Computed values

1. hexagonal Nb4B2SnS (P-6m2): DFT-PBEsol single-crystal elastic constant C33 290.5 GPa, single-crystal elastic constant C44 143.8 GPa, Poisson's ratio (Hill) 0.253, longitudinal sound velocity v_l (polycrystalline) 6.544 km s⁻¹, v_t (polycrystal) 3.765 km s⁻¹, elastic Debye temperature θ_D 505.4 K
2. Hf2ZrNbN4 (I-4m2): DFT-PBEsol single-crystal elastic constant C33 645.5 GPa, single-crystal elastic constant C44 116.6 GPa, Poisson's ratio (Hill) 0.263, longitudinal sound velocity v_l (polycrystalline) 6.797 km s⁻¹, v_t (polycrystal) 3.853 km s⁻¹, elastic Debye temperature θ_D 568.7 K
3. Ga2TeSe4 (I4/m): DFT-r2SCAN single-crystal elastic constant C33 85.35 GPa, single-crystal elastic constant C44 18.23 GPa, Poisson's ratio (Hill) 0.137, longitudinal sound velocity v_l (polycrystalline) 3.132 km s⁻¹, v_t (polycrystal) 2.031 km s⁻¹, elastic Debye temperature θ_D 221.5 K
4. tetragonal Au3PdHf2 (P4mm): DFT-PBEsol single-crystal elastic constant C33 340.1 GPa, single-crystal elastic constant C44 76.72 GPa, Poisson's ratio (Hill) 0.343
5. tetragonal GaZn4Ca5 (P4/mmm): DFT-PBEsol single-crystal elastic constant C33 61.16 GPa, single-crystal elastic constant C44 34.92 GPa, Poisson's ratio (Hill) 0.224, longitudinal sound velocity v_l (polycrystalline) 4.394 km s⁻¹, v_t (polycrystal) 2.621 km s⁻¹, elastic Debye temperature θ_D 301.2 K
6. RuO2 (P42/mnm): DFT-r2SCAN single-crystal elastic constant C33 580.6 GPa, single-crystal elastic constant C44 123.0 GPa, Poisson's ratio (Hill) 0.335
7. tetragonal SnGaMg4 (P4/mmm): DFT-r2SCAN single-crystal elastic constant C33 80.56 GPa, single-crystal elastic constant C44 31.22 GPa, Poisson's ratio (Hill) 0.245, longitudinal sound velocity v_l (polycrystalline) 5.036 km s⁻¹, v_t (polycrystal) 2.925 km s⁻¹, elastic Debye temperature θ_D 335.2 K
8. tetragonal Al6Cu3Ni2Pt (I4mm): DFT-r2SCAN single-crystal elastic constant C33 198.9 GPa, single-crystal elastic constant C44 111.5 GPa, Poisson's ratio (Hill) 0.314
9. ScTi2Zn6 (P6/mmm): DFT-PBEsol single-crystal elastic constant C33 129.3 GPa, single-crystal elastic constant C44 62.07 GPa, Poisson's ratio (Hill) 0.249, longitudinal sound velocity v_l (polycrystalline) 5.445 km s⁻¹, v_t (polycrystal) 3.148 km s⁻¹, elastic Debye temperature θ_D 419.9 K
10. Rh8Al (I4/mmm): DFT-PBEsol single-crystal elastic constant C33 404.0 GPa, single-crystal elastic constant C44 161.7 GPa, Poisson's ratio (Hill) 0.295, longitudinal sound velocity v_l (polycrystalline) 6.172 km s⁻¹, v_t (polycrystal) 3.330 km s⁻¹, elastic Debye temperature θ_D 464.3 K
11. rhombohedral ZnNi2PdSc4 (R-3m): DFT-PBEsol single-crystal elastic constant C33 172.6 GPa, single-crystal elastic constant C44 31.09 GPa, Poisson's ratio (Hill) 0.352, longitudinal sound velocity v_l (polycrystalline) 5.181 km s⁻¹, v_t (polycrystal) 2.479 km s⁻¹, elastic Debye temperature θ_D 326.1 K
12. tetragonal Al3NiPtRh (P4mm): DFT-PBEsol single-crystal elastic constant C33 226.6 GPa, single-crystal elastic constant C44 111.8 GPa, Poisson's ratio (Hill) 0.345